Calculated properties

## H3 Ni1 Pr1 in Cmcm, No. 63
r2SCAN results
remark: 4f moments left out
net magnetization: 0.00 Bohr magnetons per atom

## Ag2 Bi1 O6 Sb1 in R3, No. 146
r2SCAN results
net magnetization: 0.00 Bohr magnetons per atom

## Li3ScBr6 in C2
HSE06 results
net magnetization: 0.00 Bohr magnetons per atom

## In1 O4 Sb1 in P-42_1m, No. 113
r2SCAN+rVV10 results
net magnetization: 0.00 Bohr magnetons per atom

## PbSi2O5 in Pmn21
r2SCAN+rVV10 results
net magnetization: 0.00 Bohr magnetons per atom

## Ba1 F6 Pt1 in R-3, No. 148
r2SCAN results
net magnetization: 0.00 Bohr magnetons per atom

## As1 Nb1 Ru1 in Ima2, No. 46
r2SCAN results
net magnetization: 0.03 Bohr magnetons per atom

## Ni1 Sb2 Ti5 in I4/mcm, No. 140
r2SCAN results
net magnetization: 0.31 Bohr magnetons per atom

## LiAuF6 in R-3
r2SCAN+rVV10 results
net magnetization: 0.00 Bohr magnetons per atom

## BaIr in P63/mmc
PBE results
net magnetization: 0.00 Bohr magnetons per atom

## O4 Sn3 in P2_1/c, No. 14
r2SCAN results
net magnetization: 0.00 Bohr magnetons per atom

## glaserite-type K3YV2O8
r2SCAN results
net magnetization: 0.00 Bohr magnetons per atom

## Ca3 Mg1 O9 V2 in P-3c1, No. 165
r2SCAN results
net magnetization: 0.00 Bohr magnetons per atom

## Cs1 Te2 Zr1 in R-3m, No. 166
r2SCAN+rVV10 results
net magnetization: 0.12 Bohr magnetons per atom

## F6 K1 Rb2 Y1 in P2_1/c, No. 14
r2SCAN results
net magnetization: 0.00 Bohr magnetons per atom

## Al1 Li1 O4 Si1 in I2_12_12_1, No. 24
r2SCAN results
net magnetization: 0.00 Bohr magnetons per atom